formula, symmetry, theory, result
In4Mg5, "P6_3/mcm, No. 193", r2SCAN, resistivity–mean free path product along the worst axis 12.2 ×10⁻¹⁶ Ω m²
CuLaCaSi3, "Fmmm, No. 69", r2SCAN, resistivity–mean free path product along the worst axis 41.3 ×10⁻¹⁶ Ω m²
Sm2Ni3Si5, Ibam, r2SCAN, resistivity–mean free path product along the worst axis 39.4 ×10⁻¹⁶ Ω m²
CoBaGe2, "Cmcm, No. 63", r2SCAN, resistivity–mean free path product along the worst axis 147 ×10⁻¹⁶ Ω m²
NbZr3Sc2N6, "C2/m, No. 12", r2SCAN, resistivity–mean free path product along the worst axis 21.4 ×10⁻¹⁶ Ω m²
GaCo2Fe8, "C2/m, No. 12", r2SCAN, resistivity–mean free path product along the worst axis 13.8 ×10⁻¹⁶ Ω m²; transport spin polarization P_t 82 %
PtNi4Y, "Cmmm, No. 65", r2SCAN, resistivity–mean free path product along the worst axis 12.7 ×10⁻¹⁶ Ω m²; transport spin polarization P_t 8 %
Pt2CoTe6, "P-31m, No. 162", r²SCAN+rVV10, resistivity–mean free path product along the worst axis 45.4 ×10⁻¹⁶ Ω m²
Al2AuPdSr, "P4/nmm, No. 129", r2SCAN, resistivity–mean free path product along the worst axis 20.4 ×10⁻¹⁶ Ω m²
Mg4CaSr3, "P4/mmm, No. 123", r2SCAN, resistivity–mean free path product along the worst axis 15.5 ×10⁻¹⁶ Ω m²
GaNbTiN, "P-6m2, No. 187", r2SCAN, resistivity–mean free path product along the worst axis 26.9 ×10⁻¹⁶ Ω m²
NbCa3O6, "R-3, No. 148", r2SCAN, resistivity–mean free path product along the worst axis 56.8 ×10⁻¹⁶ Ω m²; transport spin polarization P_t -100 %
La5TaN6, C2/m, r2SCAN, resistivity–mean free path product along the worst axis 24.8 ×10⁻¹⁶ Ω m²
Zn5Au2Rh, "I4/mmm, No. 139", r2SCAN, resistivity–mean free path product along the worst axis 18.0 ×10⁻¹⁶ Ω m²
VCeSb3, "Pbcm, No. 57", r²SCAN+rVV10, resistivity–mean free path product along the worst axis 214 ×10⁻¹⁶ Ω m²; transport spin polarization P_t -14 %
AlIrCoY2, "Imm2, No. 44", r2SCAN, resistivity–mean free path product along the worst axis 28.5 ×10⁻¹⁶ Ω m²; transport spin polarization P_t 49 %
Tm2Pd2In, P4/mbm, r2SCAN, resistivity–mean free path product along the worst axis 23.1 ×10⁻¹⁶ Ω m²
Ag4TiZr, "P4/mmm, No. 123", r2SCAN, resistivity–mean free path product along the worst axis 46.8 ×10⁻¹⁶ Ω m²; transport spin polarization P_t -7 %
Al13Au9Ba4, "P-6m2, No. 187", r2SCAN, resistivity–mean free path product along the worst axis 38.6 ×10⁻¹⁶ Ω m²
Ga2Pt5, "Pnma, No. 62", r2SCAN, resistivity–mean free path product along the worst axis 35.0 ×10⁻¹⁶ Ω m²
BaMo6Se8, R-3, r2SCAN, resistivity–mean free path product along the worst axis 70.6 ×10⁻¹⁶ Ω m²
Ru3Co3Nb2, "Pmmm, No. 47", r2SCAN, resistivity–mean free path product along the worst axis 16.0 ×10⁻¹⁶ Ω m²
Au3NiMg4, "P4/mmm, No. 123", r2SCAN, resistivity–mean free path product along the worst axis 13.6 ×10⁻¹⁶ Ω m²
Zr2MnNi9, P4/mmm, r2SCAN, resistivity–mean free path product along the worst axis 35.8 ×10⁻¹⁶ Ω m²; transport spin polarization P_t 19 %